Simulation summary

eta-Fe₃Mo₃N by r²SCAN with spin–orbit coupling => spin magnetisation 1.14 T
triclinic C₁₁H₁₅Cl₂NO₆ [P1̄, no. 2] by r²SCAN+rVV10 => electron density of states mass 27 m_e, effective density of conduction states at 300 K 3.4e+21 per cm³, distance to the next conduction band 0.00 eV, hole mass 5.7 m_e, hole density of states mass 6.1 m_e, effective density of valence states at 300 K 3.8e+20 per cm³
orthorhombic SbP₂O₇ [Pna2₁, no. 33] by r²SCAN => electrons per atom (filled shells, Sb 5s) 1.2, band centre from the valence band top (filled shells, Sb 5s) -7.03 eV, electrons per atom (filled shells, Sb 5p) 1.2, band centre from the valence band top (filled shells, Sb 5p) -6.35 eV, electrons per atom (filled shells, P 3p) 1.1, band centre from the valence band top (filled shells, P 3p) -6.38 eV
orthorhombic C₁₃H₁₆N₄O₂ [P2₁2₁2, no. 18] by r²SCAN+rVV10 => nearest neighbours (H–O) 0.98 Å, nearest neighbours (H–N) 1.02 Å, nearest neighbours (C–H) 1.08 Å, nearest neighbours (C–O) 1.25 Å, nearest neighbours (C–N) 1.34 Å, nearest neighbours (C–C) 1.39 Å